Task: estimate the r²SCAN-D4/SMD//B3LYP-D4 result for HF2⁻-mediated Si–O bond scission in aqueous SiF3-OSn(OH)3 (a molecular model of tin silicate) (1 M etchant, 3 more waters treated explicitly, associative channel) (remark: this method missed its lab check; in ωB97M-V/SMD it lies below a neighboring minimum, so is no barrier from that side; includes the metal's uptake of water; the metal may hold too few waters; forms with a further bridge, which can be much lower, were left out).
Answer: relative Gibbs energy of TS4 (2 H transfers, 25 °C, separated reactants taken as zero) -83.5 kJ/mol

Task: estimate the ωB97M-V/SMD//B3LYP-D4 result for the aqueous cleavage of the Si-N bond of Si(OSiH3)(NH2)2-NHSiH3 (a cluster model of silicon oxynitride) by H2F3⁻ (3 further explicit waters, etchant at 1 mol/L, associative path) (remark: this method missed its lab check; in ωB97M-V/SMD it lies below a neighboring minimum, so is no barrier from that side).
Answer: relative Gibbs energy of TS4 (hydrogen transfer, 25 °C, separated reactants taken as zero) -48.8 kJ/mol

Q: What does ωB97M-V/C-PCM//B3LYP-D4 give for the aqueous cleavage of the Si-O bond of Si(OSi(OH)3)F2-OSi(OH)3 (a cluster model of SiO2) by water (helped by H3PO4) (3 further explicit waters, etchant at 1 mol/L, associative path) (remark: this method missed its lab check)?
A: The G_rel of the 4th TS (Si–O bond-breaking step, 25 °C, separated reactants as reference) is 43.2 kJ/mol and the Gibbs free energy change from the separated reactants to the product complex at 25 °C is 27.2 kJ/mol.

Q: What does ωB97M-V/C-PCM//B3LYP-D4 give for the breaking of the silicon–silicon bond in SiF3-SiH3 (a molecular model of silicon) by the F⁻ anion with the NH4⁺ cation in water (3 additional explicit water molecules, 1 M preassociated etchant, associative pathway) (remark: this method missed its lab check; in ωB97M-V/SMD it lies below a neighboring minimum, so is no barrier from that side)?
A: The relative Gibbs energy of TS4 (2 H transfers, 25 °C, separated reactants taken as zero) is 39.7 kJ/mol.

Task: estimate the LC-ωPBE-D3(BJ)/SMD//B3LYP-D4 result for neutral hydrolysis of the Si–O bond in the Zr silicate model cluster SiF3-OZr(OH)3 in water (3 additional explicit water molecules, pure water, associative mechanism) (remark: this method missed its lab check; in ωB97M-V/SMD it lies below a neighboring minimum, so is no barrier from that side; includes the metal's uptake of water; the metal may hold too few waters; forms with a further bridge, which can be much lower, were left out).
Answer: relative Gibbs energy of TS4 (hydrogen transfer, 25 °C, separated reactants taken as zero) -29.5 kJ/mol